The (100) surface of Ga2InPAs2 in I-4m2 (8.1 Å film) was studied in HSE06@PBE, where its electron affinity equals 3.74 eV.

Within HSEsol, the (11-20) trigonal InCu2AlO4 surface in P-3m1, #164 (d_slab = 6.2 Å) is found to have an electron affinity of 3.88 eV.

Within HSE06, a sheet of ZrSnS4 in P2/m (2 layers) is found to have an electron affinity of 6.14 eV.

the (100) tetragonal NbTaMgO6 surface in P4_2nm, #102 (d_slab = 4.8 Å) was studied in PBEsol, where its electron affinity equals 5.19 eV.